formula	symmetry	method	density [g/cm³]
Bi3CuO6	Cmc21, no. 36	DFT-r2SCAN	8.99